Within r2SCAN, HfIr2Ga (I4/mmm) is found to have a cell volume per atom of 15.6 Å³ per atom. Li2Zn2AsP (Cm) was studied in r2SCAN+D3(BJ)-ATM, where its electron effective mass equals 0.21 m₀.